Computed values

Task: estimate the B2GP-PLYP-D3(BJ)//ωB97X-D3(BJ) result for gaseous InH2Et (name: ethyldihydridoindium) (remark: not checked against measurements).
Answer: IP_vert 9.22 eV, adiabatic IE 8.14 eV, VEA 0.09 eV, adiabatic electron affinity (AEA) 0.38 eV and vertical electron detachment energy of the anion 1.05 eV

Q: What does PBE0-D3(BJ)//ωB97X-D3(BJ) give for gaseous TaS (name: tantalum monosulfide) (remark: not checked against measurements; a ground state's spin is unsure)?
A: The IP_vert is 7.35 eV and the adiabatic IE is 7.34 eV.

Q: What does ωB97M-V//ωB97X-D3(BJ) give for gaseous W(CO)3(N2) (name: tricarbonyl(dinitrogen)tungsten) (remark: not checked against measurements; far from the other functionals)?
A: The IP_vert is 7.75 eV and the adiabatic IE is 7.61 eV.

Q: What does ωB97M-V//ωB97X-D3(BJ) give for gaseous Mo(iPr)Cl5 (name: pentachloro(isopropyl)molybdenum) (remark: not checked against measurements)?
A: The IP_vert is 9.60 eV, the IE_ad (rearranged cation structure) is 6.57 eV, the VEA is 3.94 eV and the adiabatic electron affinity (AEA) is 4.24 eV.

Task: estimate the PBE0-D3(BJ)//ωB97X-D3(BJ) result for gaseous Mo(EtCp)2 (name: bis(ethylcyclopentadienyl)molybdenum).
Answer: IP_vert 5.69 eV and adiabatic IE 5.59 eV

Task: estimate the r²SCAN-D4//ωB97X-D3(BJ) result for gaseous Si(SiMe3)Cl3 (name: trichloro(trimethylsilyl)silane) (remark: this method's mean absolute error is over its lab check's limit).
Answer: IP_vert 9.32 eV

Q: What does B2GP-PLYP-D3(BJ)//ωB97X-D3(BJ) give for gaseous AlH3(NMe3) (name: trihydrido(trimethylamine)aluminium) (remark: not checked against measurements)?
A: The IP_vert is 9.73 eV and the adiabatic IE is 8.55 eV.

Task: estimate the B2GP-PLYP-D3(BJ)//ωB97X-D3(BJ) result for gaseous PH2(SMe) (name: (methanethiolato)phosphine) (remark: not checked against measurements).
Answer: IP_vert 9.18 eV and adiabatic IE 8.49 eV

Task: estimate the r²SCAN-D4//ωB97X-D3(BJ) result for gaseous AsH2(SH) (name: (sulfanyl)arsine) (remark: not checked against measurements).
Answer: IP_vert 9.57 eV, adiabatic IE 8.99 eV, adiabatic electron affinity (AEA) 0.46 eV and vertical electron detachment energy of the anion 1.49 eV

Task: estimate the CCSD(T)//ωB97X-D3(BJ) result for gaseous SnO(OH) (name: hydroxooxotin) (remark: not checked against measurements).
Answer: IP_vert 10.28 eV, IE_ad (rearranged cation structure) 8.78 eV, VEA 2.69 eV, adiabatic electron affinity (AEA) 2.96 eV and vertical electron detachment energy of the anion 3.17 eV

Q: What does CCSD(T)//ωB97X-D3(BJ) give for gaseous LuBr (name: lutetium monobromide) (remark: not checked against measurements)?
A: The IP_vert is 7.09 eV and the adiabatic IE is 7.09 eV.

Q: What does r²SCAN-D4//ωB97X-D3(BJ) give for gaseous ZnMe (name: methylzinc) (remark: not checked against measurements)?
A: The IP_vert is 7.52 eV, the adiabatic IE is 7.44 eV, the VEA is 0.66 eV, the adiabatic electron affinity (AEA) is 0.73 eV and the vertical electron detachment energy of the anion is 0.77 eV.

Task: estimate the PBE0-D3(BJ)//ωB97X-D3(BJ) result for gaseous Sn(O)H (name: hydridooxotin) (remark: not checked against measurements).
Answer: IP_vert 9.52 eV, IE_ad (rearranged cation structure) 4.82 eV, VEA 2.05 eV, adiabatic electron affinity (AEA) 2.18 eV and vertical electron detachment energy of the anion 2.22 eV

Task: estimate the r²SCAN-D4//ωB97X-D3(BJ) result for gaseous GaMe3(C2H4) (name: (ethylene)trimethylgallium) (remark: not checked against measurements).
Answer: IP_vert 8.82 eV, adiabatic IE 7.92 eV, adiabatic electron affinity (AEA) 0.58 eV and vertical electron detachment energy of the anion 1.84 eV

Q: What does CCSD(T)//ωB97X-D3(BJ) give for gaseous CF (name: carbon monofluoride) (remark: not checked against measurements)?
A: The IP_vert is 9.47 eV, the VEA is 0.08 eV and the vertical electron detachment energy of the anion is 0.78 eV.

Task: estimate the PBE0-D3(BJ)//ωB97X-D3(BJ) result for gaseous SnMeI3 (name: triiodo(methyl)tin) (remark: not checked against measurements).
Answer: IP_vert 9.02 eV, adiabatic IE 8.78 eV and adiabatic electron affinity (AEA) 2.22 eV

Q: What does B2GP-PLYP-D3(BJ)//ωB97X-D3(BJ) give for gaseous Sn(OH)(dmap) (name: (1-dimethylamino-2-propoxo)(hydroxo)tin) (remark: not checked against measurements)?
A: The IP_vert is 8.26 eV and the adiabatic IE is 7.82 eV.

Task: estimate the CCSD(T)//ωB97X-D3(BJ) result for gaseous AlCl2(OiPr) (name: dichloro(isopropoxo)aluminium) (remark: not checked against measurements).
Answer: IP_vert 10.92 eV, adiabatic IE 9.99 eV, adiabatic electron affinity (AEA) 0.94 eV and vertical electron detachment energy of the anion 2.35 eV

Q: What does PBE0-D3(BJ)//ωB97X-D3(BJ) give for gaseous ZnMe(vinyl) (name: methyl(vinyl)zinc) (remark: not checked against measurements)?
A: The IP_vert is 9.27 eV and the adiabatic IE is 8.78 eV.

Q: What does r²SCAN-D4//ωB97X-D3(BJ) give for gaseous Si(nPr)Cl3 (name: trichloro(propyl)silane) (remark: not checked against measurements)?
A: The IP_vert is 10.35 eV, the adiabatic IE is 9.69 eV and the vertical electron detachment energy of the anion is 2.54 eV.

Q: What does PBE0-D3(BJ)//ωB97X-D3(BJ) give for gaseous Nb(NtBu)F2 (name: (tert-butylimido)difluoroniobium) (remark: not checked against measurements)?
A: The IP_vert is 8.03 eV, the adiabatic IE is 7.60 eV, the VEA is 1.01 eV, the adiabatic electron affinity (AEA) is 1.09 eV and the vertical electron detachment energy of the anion is 1.15 eV.

Q: What does CCSD(T)//ωB97X-D3(BJ) give for gaseous TeMe(SH) (name: methyl(sulfanyl)tellurium) (remark: not checked against measurements)?
A: The IP_vert is 8.35 eV, the adiabatic IE is 7.98 eV, the adiabatic electron affinity (AEA) is 0.81 eV and the vertical electron detachment energy of the anion is 1.60 eV.

Q: What does CCSD(T)//ωB97X-D3(BJ) give for gaseous AsCl2(SMe) (name: dichloro(methanethiolato)arsine) (remark: not checked against measurements)?
A: The IP_vert is 9.64 eV, the adiabatic IE is 9.23 eV, the VEA is 0.13 eV, the adiabatic electron affinity (AEA) is 1.59 eV and the vertical electron detachment energy of the anion is 3.10 eV.

Task: estimate the B2GP-PLYP-D3(BJ)//ωB97X-D3(BJ) result for gaseous Sb(CF3)Cl2 (name: dichloro(trifluoromethyl)antimony) (remark: not checked against measurements).
Answer: IP_vert 10.40 eV, adiabatic IE 9.89 eV, VEA 0.55 eV, adiabatic electron affinity (AEA) 1.97 eV and vertical electron detachment energy of the anion 3.64 eV